Simulation summary

CaF2 in Fm-3m, O on F's site next to O on F's site, in its lowest form at each charge by HSE06 hybrid DFT (remark: not checked against measurements) → transition level above valence band (+1/0) 4.35 eV, pressure coefficient of the transition level's height above the valence band (+1/0) -26 meV/GPa, pressure coefficient of the transition level's depth below the conduction band (+1/0) 102 meV/GPa
amorphous In-Ga oxide (In:Ga = 2:1), O atom (of a hydroxyl; neighbours In at 2.17 Å (which has 6 O), In at 2.29 Å (5 O), In at 2.38 Å (6 O); H at 0.985 Å; 0.98 Å from the defect) at interstitial H (charge -1; as a hydroxyl; nearest metals In at 2.4 Å, Ga at 2.4 Å, In at 2.6 Å, In at 2.6 Å and In at 3.1 Å) by r2SCAN meta-GGA (remark: not checked against measurements; a learned potential made the glass; metals trap two of the electrons, and in HSE06 such forms are almost never as stable as charge +1; includes a lasting rearrangement of the glass; without the cell's charged background, about 0.2 eV higher per unit of positive charge; with the core hole its sign may differ) → initial-state O 1s binding-energy shift (relative to its element's mean in the defect-free film) 0.95 eV, initial-state O 1s binding-energy shift (relative to the same atom without the defect) 1.09 eV
amorphous phase of In-Ga-Zn-O with 3:2:1 cation stoichiometry, O atom (bonded to 1 In and 2 Ga; 3.47 Å from the defect) at an O vacancy (charge +2; the missing O was bonded to 1 In and 2 Ga; nearest metals In at 2.2 Å, Ga at 2.4 Å, Ga at 3.2 Å, In at 3.7 Å and Ga at 3.8 Å) by r2SCAN meta-GGA (remark: not checked against measurements; a learned potential made the glass; without the cell's charged background, about 0.2 eV higher per unit of positive charge; with the core hole its sign may differ) → initial-state O 1s binding-energy shift (relative to its element's mean in the defect-free film) -0.28 eV, initial-state O 1s binding-energy shift (relative to the same atom without the defect) 0.26 eV
Re(0001) (clean surface), ordered monolayer of the carboxylic acid C9H18O2 (R-COOH → RCOO* + ½ H2, R = octyl), 4.36 molecules/nm², 2 per cell by optB88-vdW on rev-vdW-DF2 geometries (remark: not checked against measurements; noisy by about 0.05 eV) → work function of the uncoated surface 5.26 eV
H interstitial near the amorphous Y2O3/amorphous SiO2 interface, host a-SiO2, depth from interface 1: 2.0 Å, bonded neighbors: 1 O at q = +1, 1 Si at q = -1 by TASK (remark: one site in one model; a metastable level in HSE06; includes a wider rearrangement of the stack; the H stays a proton, with its electrons on the stack's own atoms; not converged with the cell's size; the same calculation in HSE06 missed its lab check) → transition level above valence band of amorphous Y2O3 (0/-1) 0.60 eV
diffusion of Ta in bulk bcc Mo by DFT (PBEsol) (remark: the same calculation in r2SCAN missed its lab check) → energy of the substitutional Ta above the most stable state of Ta there 0.00 eV, energy of the pair of substitutional Ta and a vacancy on Mo sites above the most stable state of Ta there 2.98 eV
homogeneous gas-phase protolytic reaction between MoF5 and HCOOH producing Mo(HCOO)F4 and HF by ωB97M-V//ωB97X-D3(BJ) (remark: this method missed its lab check on activation energies; a lower saddle may exist) → activation enthalpy at 298 K (from separated reactants, doublet path) -12.4 kJ/mol
rhombohedral molybdenum disulfide, Ag interstitial defect by r²SCAN+rVV10 → Bader charge of the Ag atom (defect charge +1) 0.57 e
amorphous Si2N2O with 1.7 NH2, 3.4 OH and 3.4 NH per nm², reaction NH2* + MeOH → OMe* + NH3 (surface group's replacement), A_cell = 1.18 nm² by r²SCAN+rVV10 (remark: not checked against measurements; a more strongly bound state lies off this path; its edge-sharing tetrahedra may be unusually reactive; one patch of a glass that a learned potential made; the gas binds more strongly elsewhere, from where a barrier would be higher) → activation barrier (from the adsorbed state) 1.13 eV
reaction Ru(cymene)(tmm)* → Ru(cymene)* + tmm* on Ru(0001) precovered with 7.5 CO per nm², 1.59 nm² cell, cymene: p-cymene, tmm: trimethylenemethane by r²SCAN+rVV10//rev-vdW-DF2 (remark: the same calculation in rev-vdW-DF2 missed its lab check on clean surfaces' barriers; the path may rise further; any barrier to entering the layer is left out; only an estimate, as no saddle converged) → energy of the transition state relative to the gas-phase reactant -1.33 eV
clean GaAs(110) surface after uptake of 4.4 F atoms/nm², reaction F(g) → F(surface), 1.35 nm² slab cell by RPBE//r²SCAN+rVV10 (remark: r2SCAN+rVV10 missed its lab check on metals; a rebuilt layer, which a real surface needn't reach) → mean reaction energy (from zero up to this coverage) -4.06 eV
adsorbate-free W (110) facet, C atom (bonded to H and 2 C, and to 2 W of the surface) of intact adsorbed ZrCp(NMe2)3, adsorbed at a surface density of 0.88 × 10¹⁴ per cm² by PBEsol ΔSCF on r²SCAN+rVV10 geometries (remark: not checked against measurements; partly dissociated, with a bond stretched by over 18%) → core-level C 1s binding-energy shift (relative to C bonded to H, 2 C and Zr in gaseous ZrCp(NMe2)3, after adding the adsorbate-free surface's work function) -0.22 eV